DFT results

We ran DFT-r2SCAN on Ni3Sn-type Rh₃Mo (remark: doubtful: it includes the strain energy of another functional's geometry) and found that its E_f is -0.26 eV/atom.
We ran DFT-HSE06 on the ordered Ga₀.₂₅Al₀.₇₅P₀.₇₅As₀.₂₅ (112̄0) surface (space group P3m1) (5.8 Å thick film) and found that its ionization potential (IP) is 6.13 eV.
We ran DFT-r2SCAN on Ag₂Ca₄Sr (space group P2₁/m) and found that its unit-cell edge length a is 8.418 Å, its lattice constant b is 6.901 Å and its c-axis length is 8.970 Å.
We ran DFT-r2SCAN on Co_Ir (next to 6 Ga and 7 Ir) in GaIr₂ (space group P2/m) (1 in every 16 substituted) and found that its D(E) averaged from about 0.4 eV below to about 0.4 eV above E_F is 0.557 states/eV per atom.
We ran DFT-r2SCAN on Ga₂CaBa₂P₄ (space group C2/m) and found that its cell volume per atom is 25.1 A^3/atom.
We ran r2SCAN+SOC on LaCuIn (space group P-62m) and found that its D(E) averaged from about 0.2 eV below to about 0.2 eV above E_F is 0.571 states/eV per atom.
When a neutral H interstitial in Mg14YSn (space group P-6m2) (32-atom cell) is calculated with DFT-r2SCAN, the D(E) averaged from about 0.4 eV below to about 0.4 eV above E_F is 0.448 states/eV per atom.
We ran DFT-r2SCAN on Cd_Cu in Cu₂AuLa₂ (space group P4/mbm) (1 in every 12 substituted) and found that its D(E) averaged from about 0.4 eV below to about 0.4 eV above E_F is 0.777 states/eV per atom.
When Sn_Sb in Al₂Zr₅Sb (space group Fmmm) (1 in every 4 substituted) is calculated with DFT (LDA) (remark: doubtful: it includes the strain energy of another functional's geometry), the substitutional energy is 0.66 eV.
We ran SOGGA on the CuSr₂ (010) surface (space group Pnma) (8.6 Å thick film) and found that its D(E) averaged from about 0.2 eV below to about 0.2 eV above E_F is 0.886 states/eV per atom.
We ran DFT (LDA) on ordered Ta₁.₅Nb₀.₅Mn (space group P4/mmm) and found that its D(E) averaged from about 0.2 eV below to about 0.2 eV above E_F is 0.571 states/eV per atom.
We ran mBEEF on Al_Sn (q = 0) in SnAl₂CdO₆ (space group R3) (supercell size: 40 atoms, reference: pure elements) (remark: doubtful: it includes the strain energy of another functional's geometry) and found that its E_f is -1.47 eV.
When the AlGaIrCa (001) surface (space group C2/m) (21.3 Å thick film) is calculated with PET-OMAD-S (machine-learned potential), the E_surf is 1.02 J/m2.
We ran vdW-DF2 on NiCs₂Cl₅ (space group I4mm) (remark: doubtful: it includes the strain energy of another functional's geometry) and found that its E_f is -1.55 eV/atom.
We ran HISS on RhCo₃Mg₂Ca₄ (space group C2) and found that its calculated energy gap is 0.00 eV.
When the (110) surface of W4Ir5Zn (space group P4/mmm) (7.8 Å film) is calculated with DFT-r2SCAN, the D(E) averaged from about 0.2 eV below to about 0.2 eV above E_F is 0.781 states/eV per atom.
We ran DFT-PBEsol on Oᵢ (q = 0) in Pt₃RhBa₈ (space group R3̄m) (24-atom simulation cell) and found that its D(E) averaged from about 0.4 eV below to about 0.4 eV above E_F is 0.575 states/eV per atom.
When Se_Mg in VMgO₃ (space group Cmcm) (1 in every 8 substituted) is calculated with DFT-PBEsol, the total magnetization of the cell is 6 Bohr magnetons and the largest local spin magnetic moment μ_spin is 0.728 Bohr magnetons.
We ran PBE0 on SnAuAgSrSe₄ (space group C2) and found that its calculated energy gap is 1.96 eV.
When Br_Cl (5-fold site) in CuFrCl₃ (space group C2/c) (1 in every 18 substituted) is calculated with DFT-HSE06, the calculated gap between the highest occupied and lowest unoccupied levels is 2.707 eV, the total magnetization of the cell is 6 Bohr magnetons and the largest local spin magnetic moment μ_spin is 0.661 Bohr magnetons.
We ran DFT-HSE06 on the Bi₂AuPtBa (010) surface (space group P2₁/m) (9.8 Å thick film) (remark: doubtful: it includes the strain energy of another functional's geometry) and found that its E_surf is 0.57 J/m2.
When Pb_Sn in SnAg₇ (space group Fm3̄m) (1 in every 4 substituted) is calculated with DFT-r2SCAN (remark: doubtful), the D(E) averaged from about 0.4 eV below to about 0.4 eV above E_F is 0.286 states/eV per atom.
We ran PET-OMat-S (machine-learned potential) on a neutral Ba vacancy (next to 3 Rh) in Ba8Rh3Ag (space group R-3m) (24-atom cell, from the pure elements) and found that its E_f is 2.40 eV.
We ran rVV10 on a sheet of Sn₃TeSe₈ (space group R3̄m) (2-layer-thick film) and found that its CBM depth below vacuum is 5.77 eV.